{"compound": "HfSiTe4", "space_group": "No. 36", "method": "r2SCAN+rVV10", "nearest neighbours (Si–Te) [Å]": 2.62, "nearest neighbours (Te–Te) [Å]": 2.74, "nearest neighbours (Hf–Si) [Å]": 2.77}
{"compound": "Gd5Ru2O12", "space_group": "No. 12", "method": "r²SCAN", "nearest neighbours (Ru–O) [Å]": 1.93, "nearest neighbours (Gd–O) [Å]": 2.30}
{"compound": "SrCrP2O7", "space_group": "No. 14", "method": "r2SCAN+U", "nearest neighbours (P–O) [Å]": 1.51, "nearest neighbours (Cr–O) [Å]": 1.99, "nearest neighbours (Sr–O) [Å]": 2.54}
{"compound": "PbLa2I8", "space_group": "No. 12", "method": "r2SCAN+rVV10", "nearest neighbours (La–I) [Å]": 3.18, "nearest neighbours (Pb–I) [Å]": 3.19}
{"compound": "tristrontium tungstate", "space_group": "No. 14", "method": "r²SCAN", "nearest neighbours (W–O) [Å]": 1.92, "nearest neighbours (Sr–O) [Å]": 2.42}
{"compound": "V2S9", "space_group": "C2/c", "method": "r2SCAN+rVV10", "nearest neighbours (S–S) [Å]": 2.02, "nearest neighbours (V–S) [Å]": 2.36}
{"compound": "alpha-germanium(II) sulfide", "method": "r2SCAN+rVV10", "nearest neighbours (Ge–S) [Å]": 2.42}
{"compound": "monoclinic strontium metaniobate", "method": "r²SCAN", "nearest neighbours (Nb–O) [Å]": 1.87, "nearest neighbours (Sr–O) [Å]": 2.54}
{"compound": "FeB-type YbCu", "method": "r²SCAN", "nearest neighbours (Cu–Cu) [Å]": 2.50, "nearest neighbours (Yb–Cu) [Å]": 2.93}
{"compound": "MgCo6P4", "space_group": "No. 187", "method": "r²SCAN", "nearest neighbours (Co–P) [Å]": 2.17, "nearest neighbours (Mg–P) [Å]": 2.68}
{"compound": "Y3GaS6", "space_group": "No. 36", "method": "r²SCAN", "nearest neighbours (Ga–S) [Å]": 2.26, "nearest neighbours (Y–S) [Å]": 2.67}
{"compound": "Ba4AsO", "space_group": "No. 8", "method": "r2SCAN+rVV10", "nearest neighbours (Ba–O) [Å]": 2.41, "nearest neighbours (Ba–As) [Å]": 3.16}
{"compound": "LuCu2Si2", "space_group": "No. 139", "method": "r²SCAN", "nearest neighbours (Si–Si) [Å]": 2.31, "nearest neighbours (Cu–Si) [Å]": 2.35, "nearest neighbours (Lu–Si) [Å]": 2.98}
{"compound": "CuIrO4", "space_group": "No. 65", "method": "r²SCAN", "nearest neighbours (Ir–O) [Å]": 1.86, "nearest neighbours (Cu–O) [Å]": 1.94}
{"compound": "Cd2SnSiP4", "space_group": "I-4", "method": "r²SCAN", "nearest neighbours (Si–P) [Å]": 2.26, "nearest neighbours (Sn–P) [Å]": 2.52, "nearest neighbours (Cd–P) [Å]": 2.56}
{"compound": "Hf5Al3N", "space_group": "No. 193", "method": "r²SCAN", "nearest neighbours (Hf–N) [Å]": 2.30, "nearest neighbours (Hf–Al) [Å]": 2.82, "nearest neighbours (Hf–Hf) [Å]": 2.83}
{"compound": "In8IrO8", "space_group": "Fm-3m", "method": "r²SCAN", "nearest neighbours (In–O) [Å]": 2.07, "nearest neighbours (In–Ir) [Å]": 2.62}
{"compound": "Rb3Ti3P7S25", "space_group": "No. 173", "method": "r2SCAN+rVV10", "nearest neighbours (P–S) [Å]": 1.95, "nearest neighbours (Ti–S) [Å]": 2.39, "nearest neighbours (Rb–S) [Å]": 3.40}
{"compound": "Sr2CaTeO6", "space_group": "No. 14", "method": "r²SCAN", "nearest neighbours (Te–O) [Å]": 1.93, "nearest neighbours (Ca–O) [Å]": 2.28, "nearest neighbours (Sr–O) [Å]": 2.53}
{"compound": "MgCdZn2Te4", "space_group": "No. 121", "method": "r2SCAN+rVV10", "nearest neighbours (Zn–Te) [Å]": 2.65, "nearest neighbours (Mg–Te) [Å]": 2.77, "nearest neighbours (Cd–Te) [Å]": 2.81}
{"compound": "BiInTe2", "space_group": "No. 166", "method": "r2SCAN+rVV10", "nearest neighbours (Bi–Te) [Å]": 3.17, "nearest neighbours (In–Te) [Å]": 3.23}
{"compound": "GdY15O24", "space_group": "No. 5", "method": "r²SCAN", "nearest neighbours (Y–O) [Å]": 2.25, "nearest neighbours (Gd–O) [Å]": 2.28}
{"compound": "CuTe2Cl", "space_group": "No. 14", "method": "r2SCAN+rVV10", "nearest neighbours (Cu–Cl) [Å]": 2.32, "nearest neighbours (Cu–Te) [Å]": 2.52}
{"compound": "Pb4Bi2Po2S5", "space_group": "R-3m", "method": "r2SCAN+rVV10", "nearest neighbours (Pb–S) [Å]": 2.97, "nearest neighbours (Bi–S) [Å]": 3.01, "nearest neighbours (Bi–Po) [Å]": 3.10}